First-principles data

Crystal & Symmetry & Functional & Result \\
\hline
La₂Ir₃Ge & R-3m & r²SCAN & calculated electronic band gap 0.00 eV \\
Si: silicon with 1 As and 1 C added, and 3 Si removed, structure f17f98 & - & PBEsol & energy difference ΔE with respect to the starting configuration 0.15 eV \\
AlGaAs2 on Ga3InAs4 at +1% strain, cation first, with Te–Zn pairs & - & GGA-PBEsol & magnitude of the barrier strain 2.77 % \\
RbTa(BO₃)₂ & R-3m & r²SCAN & ρ 4.85 g/cm³; decomposition energy ΔEd (compound minus competing phases) 11 meV atom⁻¹; cohesive energy per atom 6.58 eV/atom \\
Nb₃Os₂CuSn₃ & Cc & r²SCAN & average volume per atom 19.6 Å3/atom \\
NaPt₃O₄ & Pm-3n & r2SCAN+rVV10 & ΔHf -0.94 eV/atom \\
NaBa3SbO6 & R-3c & r2SCAN+U, scaled to measurement & Mn⁴⁺ ²E emission energy (r2SCAN+U) 1.87 eV \\
NdNi2Sn2 & P4/nmm & r²SCAN & ρ 8.40 g/cm³; decomposition energy ΔEd (compound minus competing phases) -26 meV atom⁻¹; density of states at the Fermi energy 0.59 per eV per atom \\